{"formula": "GaP", "case": "phosphorus-vacancy-assisted migration of phosphorus-site arsenic, path: the lowest for long-range travel, charge -1", "xc": "PBEsol", "remark": "not checked against measurements", "migration barrier [eV]": 2.27}
{"formula": "gas-phase conversion of Ta(CH₃)₃ClF to Ta(CH₃)₃F₂ via protonolysis by HF with release of HCl", "xc": "ωB97M-V//ωB97X-D3(BJ)", "remark": "this method missed its lab check on transition metals' reaction enthalpies", "enthalpy of reaction at 298 K [kJ mol⁻¹]": -36.6, "ΔrG(100 °C, 1 bar) [kJ mol⁻¹]": -35.6, "ΔrG(200 °C, 1 bar) [kJ mol⁻¹]": -35.3, "ΔrG(300 °C, 1 bar) [kJ mol⁻¹]": -34.9, "ΔrG(400 °C, 1 bar) [kJ mol⁻¹]": -34.6}
{"formula": "gas-phase HI activation by IrCl(CO)₃ through oxidative addition to yield IrHClI(CO)₃", "xc": "PBE0-D3(BJ)//ωB97X-D3(BJ)", "remark": "the same calculation in ωB97M-V missed its lab check on transition metals' reaction enthalpies; the path may end in a higher isomer of the product", "enthalpy of reaction at 298 K [kJ mol⁻¹]": -69.9}
{"formula": "amorphous form of Ga₂O₃", "case": "O atom (bonded to 3 Ga; 2.91 Å from the defect) at an O vacancy holding one H (charge -1; as H on metal; the missing O was bonded to 3 Ga; nearest metals Ga at 1.9 Å, Ga at 1.9 Å, Ga at 2.0 Å, Ga at 2.6 Å and Ga at 3.2 Å)", "xc": "LAK on r2SCAN geometries", "remark": "such values missed their lab check; a learned potential made the glass; metals trap two of the electrons", "nuclear quadrupole coupling constant C_Q of ¹⁷O [MHz]": 6.44}
{"formula": "layered hexagonal (held flat) AlN with Mg on 12.5% of the cation sites and Hf on 12.5% of the cation sites, with the dopants filling whole columns along c", "case": "Al₃₆Mg₆Hf₆N₄₈ cell at its equilibrium lattice parameters", "xc": "r2SCAN+rVV10", "ECN of N": 4.4, "average first-shell bond length of N [Å]": 1.981}
{"formula": "a single Nb adatom on monolayer MoSe2", "xc": "HSE06//r2SCAN+rVV10", "remark": "the same calculation in r2SCAN+rVV10 missed its lab check on barriers", "minimum activation energy for surface diffusion by hopping [eV]": 0.623}
{"formula": "MgO", "case": "nearest-neighbor Ti_Mg–Sc_Mg pair, charge +1, spin 1, about C2v symmetry, nucleus: O with 1 Sc at 2.10 Å and 5 Mg at 2.13 to 2.14 Å, 3.6 Å from the atom with the most spin, mean of 2 alike", "xc": "HSE06", "isotropic ¹⁷O hyperfine constant A_iso [MHz]": 0.08, "¹⁷O anisotropic HFCC A_aniso (A∥ = A_iso + 2A_aniso) [MHz]": -0.31, "¹⁷O CQ [MHz]": 0.43, "ηQ": 0.20, "integrated spin magnetization in the atom's Voronoi volume [electrons]": 0.003, "p-orbital spin population in the atom's PAW sphere [electrons]": -0.001}
{"formula": "A-La₂O₃", "case": "Al_La defect", "xc": "DD-RSH-CAM", "remark": "r2SCAN misplaces the host's 4f levels; the host's gap may be too wide", "(0/−1) defect level above the top of the valence band [eV]": 5.51, "(0/−1) defect level below the bottom of the conduction band [eV]": 0.72}
{"formula": "rhombohedral perovskite LaAlO₃", "case": "nearest-neighbor V_O–Sr_La pair, defect charge of +1", "xc": "r²SCAN", "average net Bader charge of 2 oxygen atoms at a distance of 4.2 Å from the defect centre [e]": -1.57}
{"formula": "reactant complex of the gas-phase ligand exchange MoCl5 + Al(N(CH3)2)3 → Mo(N(CH3)2)Cl4 + Al(N(CH3)2)2Cl", "case": "2S+1 = 2", "xc": "ωB97X-D3(BJ)", "distance between the Al and Cl atoms that become bonded in the reaction [Å]": 2.69, "Al-Cl Mayer bond order (bond formed by the reaction)": 0.24}
{"formula": "GaN", "case": "nearest-neighbor Mn_Ga–Cd_Ga pair, charge +1, spin 1, about Cs symmetry, nucleus: Ga with 4 N at 1.88 to 2.05 Å, 3.26 Å from the atom with the most spin, mean of 2 alike", "xc": "HSE06", "remark": "the isotropic part lacks core polarization", "Fermi contact term for ⁶⁹Ga [MHz]": 24.9, "axial hyperfine coupling constant b of ⁶⁹Ga (with A∥ = a + 2b) [MHz]": 1.57}
{"formula": "clean (111) surface of Cu₂O", "case": "surface Cu atom (bonded to O, and to N of the adsorbate; 0.4 Å below the adsorbate-free surface's top heavy atom) beside reacted SiH3(NiPr2) (split into C6H16NSi (on Cu and O) and H (on Cu)), θ = 0.81 nm⁻²", "xc": "r2SCAN ΔSCF on r2SCAN+rVV10 geometries", "remark": "its lab check passed, but had no case like this; another termination may be more stable; the surface is metastable, as it has a lower form; includes a rearrangement of the slab; its calibration, in a metal, may not carry over; other products may be lower; less sure for a transition metal in a compound", "Cu 2p3/2 BE (vs. E_vac of the adsorbate-free surface, one-point calibration to experiment) [eV]": 937.90}
{"formula": "hexagonal BN", "case": "nearest-neighbor Hᵢ–Si_B pair, at the measured lattice, charge 0, atom: N with 2 B at 1.43 Å and 1 Si at 1.68 Å, 1.7 Å from the defect", "xc": "PBEsol ΔSCF on r2SCAN geometries", "remark": "such values missed their lab check", "N 1s binding energy shift with respect to the pristine bulk [eV]": -0.35}
{"formula": "amorphous 10:1:1 indium-gallium-zinc oxide", "case": "O atom (bonded to 4 In; 2.68 Å from the defect) at interstitial H (charge -1; as H on metal; nearest metals In at 1.7 Å, In at 2.0 Å, In at 3.1 Å, In at 3.5 Å and Ga at 3.7 Å)", "xc": "r²SCAN", "remark": "such values missed their lab check; a learned potential made the glass; usually not the lowest form at this charge", "nuclear quadrupole coupling constant C_Q of ¹⁷O [MHz]": 1.96, "asymmetry parameter η of the electric field gradient tensor": 0.18}
{"formula": "adsorbate-free m-HfO₂(001)", "case": "etch step *HfCl + HCl(g) → *HfCl-Cl + H (on 1 O), where Cl is shared with Hf (HCl splitting its H-Cl bond; once the site has reacted with 1 HCl), surface area of 1.06 nm² per cell", "xc": "r2SCAN+rVV10", "remark": "not checked against measurements; the surface is metastable, as it has a lower form", "reaction barrier with respect to the adsorbed reactant [eV]": 0.05, "ETS relative to the separated reactants [eV]": -0.25, "energy barrier for the back reaction [eV]": 0.87, "overall energy barrier (largest energy rise from any state to any later state) [eV]": 0.05}
{"formula": "ordered GeSe₀.₇₅S₀.₂₅", "sg": "P1̄", "case": "O_Se defect, chemically ordered alloy, 2i site, 3 Ge neighbors, mean bond length 2.56 Å", "xc": "HSE06", "remark": "a charge may not be stable", "(0/−2) defect level above the top of the valence band [eV]": 1.42, "(0/−2) defect level below the bottom of the conduction band [eV]": 0.05}
{"formula": "gas-phase formation of Hf(SiCl₃)Cl₃ and SiCl₄ from HfCl₄ and Si₂Cl₆ by silylation", "xc": "transition-state theory with Eckart tunneling on ωB97M-V//ωB97X-D3(BJ)", "remark": "not checked against measurements", "log10 of the high-pressure-limit rate constant (cm³ molecule⁻¹ s⁻¹) at 100 °C": -41.0, "log10 of the high-pressure-limit rate constant (cm³ molecule⁻¹ s⁻¹) at 200 °C": -35.5, "log10 of the high-pressure-limit rate constant (cm³ molecule⁻¹ s⁻¹) at 300 °C": -31.9, "log10 of the high-pressure-limit rate constant (cm³ molecule⁻¹ s⁻¹) at 400 °C": -29.4}
{"formula": "exchange reaction ReCl₅(g) + Al(CH₃)₃(g) → Re(CH₃)Cl₄(g) + Al(CH₃)₂Cl(g)", "xc": "r2SCAN-D4//ωB97X-D3(BJ)", "remark": "not checked against measurements; strong spin-orbit coupling is left out", "enthalpy of reaction at 298 K [kJ mol⁻¹]": -108.5}
{"formula": "clean Pd(111)", "case": "surface Pd atom (bonded to 9 Pd, and to Cl of the adsorbate; 0.1 Å above the adsorbate-free surface's top heavy atom; one of 6 alike) beside the adsorbed product of the step WCl5 → WCl4* + Cl*, θ = 0.95 nm⁻²", "xc": "r2SCAN on r2SCAN+rVV10 geometries", "remark": "the product may have lower forms", "Pd Bader charge (ground state) [e]": 0.07, "Pd Bader charge (core-hole state, incl. hole charge) [e]": 0.24, "CLS_max − CLS_min for Pd 3d5/2 over like atoms (initial state) [eV]": 0.24}
{"formula": "cyclo[CCH₂CH₂CHCHCH₂CH₂CH]* + O* → cyclo[CCCH₂CH₂CHCHCH₂CH₂]* + OH* on Ir(100)", "xc": "harmonic transition-state theory on optB88-vdW//rev-vdW-DF2", "remark": "the same calculation in rev-vdW-DF2 missed its lab check on barriers", "log10 of the forward rate constant in site⁻¹ s⁻¹ at 200 °C and unit coverages": 10.7, "log10 of the forward rate constant in site⁻¹ s⁻¹ at 300 °C and unit coverages": 11.1, "log10 of the forward rate constant in site⁻¹ s⁻¹ at 400 °C and unit coverages": 11.4, "log10 of the reverse reaction rate per site in s⁻¹ at unit coverages and 300 °C": 4.9}
{"formula": "interstitial H near the HfO₂/GaN(0001) interface", "case": "1.0 Å into a-HfO₂ from interface 1, Ga-face GaN(0001)/a-HfO₂, bonded to 1 O for q = +1, to 2 Hf for q = -1, EF = VBM of GaN, relative to H₂ molecules", "xc": "HSE06", "remark": "one site in one model; the H stays a proton, with its electrons on the stack's own atoms; not checked against measurements", "ΔEf, charge state 0 [eV]": 1.56}
{"formula": "zinc-blende Ge₀.₅Si₀.₅", "case": "Ta_Si defect", "xc": "DD-RSH-CAM", "remark": "spin-orbit coupling matters here, and is left out; less sure for a partly filled d or f shell", "(0/−1) defect level above the top of the valence band [eV]": 0.61, "(0/−1) defect level below the bottom of the conduction band [eV]": 0.40}
{"formula": "amorphous Ga-Zn oxide (Ga:Zn = 1:5)", "case": "Zn atom (bonded to 3 O; to 4 O without the defect; 1.83 Å from the defect) at an O vacancy (charge 0; the missing O was bonded to 1 Ga and 3 Zn; nearest metals Zn at 1.4 Å, Zn at 1.8 Å, Zn at 1.9 Å, Ga at 3.0 Å and Zn at 3.4 Å)", "xc": "LAK on r2SCAN geometries", "remark": "such values missed their lab check; a learned potential made the glass; includes a lasting rearrangement of the glass", "nuclear quadrupole coupling constant C_Q of ⁶⁷Zn [MHz]": 23.5}
{"formula": "(2×1) Si(100) with one fluorine atom chemisorbed on each atom of the surface dimers", "case": "etch step (*Si)2(*SiF)SnF + F2(g) → (*Si)(*SiF)SnF2 + *SiF (F2 breaking the Sn-Si back bond; Sn in place of the reacting Si atom), simulation cell of 1.18 nm²", "xc": "r2SCAN+rVV10", "zero-point energy difference, product minus isolated reactants [eV]": 0.06}
{"formula": "initial complex of SiH₃N(CH₃)₂ with SnCl₄ on the gas-phase ligand-exchange pathway to SiH₂ClN(CH₃)₂ + SnHCl₃", "case": "singlet spin state", "xc": "ωB97M-V//ωB97X-D3(BJ)", "remark": "not checked against measurements", "H(298 K) − ΣH(free reactants, 298 K) [kJ mol⁻¹]": -48.0}
{"formula": "non-crystalline SiOₓ of composition x = 1.5 (Si₄₄O₆₆ cell)", "case": "reaction Si-O + H2 → Si-H + H-O of one molecule with one Si-O bond, at a typical bond of length 1.62 Å, where the Si under attack has 3 O and 1 Si neighbors and the departing O has 2 Si, at 148° to the bond", "xc": "r2SCAN+rVV10", "remark": "this method missed its lab check on reaction energies; the glass is a bond-switching model", "ΔG_rxn (25 °C, each gas at 1 bar) [eV]": 2.30, "ΔG_rxn (400 °C, each gas at 1 bar) [eV]": 2.76, "ΔG_rxn (900 °C, each gas at 1 bar) [eV]": 3.36}
{"formula": "amorphous InGaZnO₄ generated with a cooling rate of 270 K/ps", "case": "In atom (bonded to 5 O; 3.35 Å from the defect) (the lower in coupling of 2 such) at an O vacancy with one H 4.6 Å away (charge +1; as H on metal; the missing O was bonded to 1 In and 3 Zn; the metals nearest to the vacant site are Zn at 1.9 Å, Zn at 2.3 Å, In at 2.6 Å, Zn at 2.9 Å and Ga at 3.2 Å)", "xc": "HSE06 on r2SCAN geometries", "remark": "such values missed their lab check, which had only other elements; a learned potential made the glass; includes a lasting rearrangement of the glass", "¹¹⁵In quadrupolar coupling constant C_Q [MHz]": -165}
{"formula": "ZnO", "case": "nearest-neighbor Na_Zn–Ag_Zn pair, charge state -1, Cs symmetry", "xc": "r²SCAN", "average Na–O bond length over 4 bonds to the defect Na [Å]": 2.190, "total spin magnetic moment [μB]": 1}
{"formula": "amorphous oxide of In and Ga in the atomic ratio 1:5", "case": "In atom (bonded to 5 O; to 6 O without the defect; 3.42 Å from the defect) at an O vacancy (charge 0; the missing O was bonded to 1 In and 2 Ga; nearest metals In at 1.4 Å, Ga at 1.5 Å, Ga at 2.5 Å, In at 3.4 Å and Ga at 3.6 Å)", "xc": "HSE06 on r2SCAN geometries", "remark": "such values missed their lab check, which had only other elements; a learned potential made the glass", "¹¹⁵In quadrupolar coupling constant C_Q [MHz]": 191}
{"formula": "Zr at the coincidence interface of Cu(001) with TiN(001)", "case": "substituting for Cu 0.9 Å from the interface plane, one solute atom per 0.83 nm², matched at 13:9 surface cells, rotated by 33.7°, TiN strained by 1.5% and 1.5%", "xc": "r²SCAN", "remark": "not checked against measurements; an idealized interface, with no sites tried inside the TiN", "dopant or impurity segregation energy, bulk Cu substitutional site as zero (negative if trapped) [eV]": -1.46}
{"formula": "rhombohedral BaTiO₃", "case": "Ag_Ba defect", "xc": "HSE06", "remark": "less sure for a partly filled d or f shell; the host's gap is unsure", "(+1/−1) defect level above the top of the valence band [eV]": 0.93, "(+1/−1) defect level below the bottom of the conduction band [eV]": 3.23}
{"formula": "AlH(CH₃)* on Al–Ni-terminated NiAl(110) with 3.7 preadsorbed Cp groups per nm²", "case": "in-plane cell area 1.64 nm²", "xc": "rev-vdW-DF2", "Bader charge on the adsorbate (net) [e]": 0.24, "adsorption-induced work function shift Δφ [eV]": -0.02, "highest adsorbate normal-mode frequency (harmonic approximation) [cm⁻¹]": 3010}